Calculations on CaLiAs in Pnma with r2SCAN, averaged at 300 K yield a direction-averaged hole mass of 0.44 m₀.
Calculations on chalcopyrite ZnSnP2 in I-42d with r2SCAN+rVV10, averaged at 300 K yield a direction-averaged hole mass of 0.40 m₀.
Calculations on SnGaSbO6 in P312 with a calculation of effective masses (r2SCAN on HSE06's structure, without spin-orbit coupling) yield a direction-averaged hole mass of 4.65 m₀, an electron density-of-states effective mass of 0.22 m₀, a minimum directional electron effective mass of 0.22 m₀, a largest principal value of the conduction-band effective mass tensor of 0.23 m₀, a CB to CB+1 separation ΔE at the CBM k-point of 5.00 eV and a hole DOS mass of 25.70 m₀.
With a calculation of effective masses (r2SCAN on HSE06's structure, without spin-orbit coupling), we obtain for α-tin(II) sulfide in Pnma a direction-averaged hole mass of 0.54 m₀, an electron density-of-states effective mass of 0.46 m₀, a minimum directional electron effective mass of 0.20 m₀, a largest principal value of the conduction-band effective mass tensor of 0.51 m₀, a CB to CB+1 separation ΔE at the CBM k-point of 0.93 eV and a hole DOS mass of 1.20 m₀. Measurements on it find a hole mass of 0.95 m_e (orthorhombic, density-of-states) and an electron mass of 0.45 m_e (density-of-states, approximate).
With a calculation of effective masses (r2SCAN on HSE06's structure, without spin-orbit coupling), we obtain for SnBiSbO6 in P312 a direction-averaged hole mass of 0.67 m₀, an electron density-of-states effective mass of 0.46 m₀, a minimum directional electron effective mass of 0.39 m₀, a largest principal value of the conduction-band effective mass tensor of 0.70 m₀, a CB to CB+1 separation ΔE at the CBM k-point of 2.05 eV and a hole DOS mass of 1.04 m₀.
Calculations on CrInO3 in R-3 with r2SCAN+U+rVV10, averaged at 300 K yield a direction-averaged hole mass of 2.35 m₀.
Calculations on WMoTe4 in P-6m2 with r2SCAN, averaged at 300 K yield a direction-averaged hole mass of 0.79 m₀.
With r2SCAN, averaged at 300 K, we obtain for BaS in P63/mmc a direction-averaged hole mass of 0.61 m₀.
With a calculation of effective masses (r2SCAN on HSE06's structure, without spin-orbit coupling), we obtain for ZnLu2S4 in Fd-3m a direction-averaged hole mass of 0.89 m₀, an electron density-of-states effective mass of 0.26 m₀, a minimum directional electron effective mass of 0.27 m₀, a largest principal value of the conduction-band effective mass tensor of 0.27 m₀, a CB to CB+1 separation ΔE at the CBM k-point of 1.47 eV and a hole DOS mass of 2.05 m₀.
With r2SCAN, averaged at 300 K, we obtain for AlInO3 in R-3 a direction-averaged hole mass of 2.80 m₀.
Calculations on CrO(OH) in R3m with r2SCAN+rVV10, averaged at 300 K yield a direction-averaged hole mass of 3.42 m₀.
With a calculation of effective masses (r2SCAN on HSE06's structure, without spin-orbit coupling), we obtain for GaInTeO6 in P312 a direction-averaged hole mass of 5.06 m₀, an electron density-of-states effective mass of 0.25 m₀, a minimum directional electron effective mass of 0.25 m₀, a largest principal value of the conduction-band effective mass tensor of 0.27 m₀, a CB to CB+1 separation ΔE at the CBM k-point of 4.89 eV and a hole DOS mass of 17.57 m₀.
Calculations on CrCsH3 in I4/mcm with r2SCAN+rVV10, averaged at 300 K yield a direction-averaged hole mass of 1.58 m₀.
Calculations on Cd2LaSbO6 in R3 with a calculation of effective masses (r2SCAN on HSE06's structure, without spin-orbit coupling) yield a direction-averaged hole mass of 3.35 m₀, an electron density-of-states effective mass of 0.30 m₀, a minimum directional electron effective mass of 0.30 m₀, a largest principal value of the conduction-band effective mass tensor of 0.31 m₀, a CB to CB+1 separation ΔE at the CBM k-point of 2.74 eV and a hole DOS mass of 8.90 m₀.
With r2SCAN+rVV10, averaged at 300 K, we obtain for PbNa3Sb3Te7 in R3 a direction-averaged hole mass of 0.52 m₀.
Calculations on HfCrKS4 in P2/m with r2SCAN, averaged at 300 K yield a direction-averaged hole mass of 0.84 m₀.